Computed values

| crystal | case | theory | Ca–F bond length [Å] | bond distance between calcium and the hydroxyl oxygen [Å] | shortest calcium–water bond length [Å] | Ca–H2O bond length (max) [Å] |
|---|---|---|---|---|---|---|
| water-solvated [CaF(OH)(H₂O)₆] complex | distorted square antiprismatic, singlet | B3LYP-D4/C-PCM with no outer waters | 2.275 | 2.386 | 2.446 | 2.602 |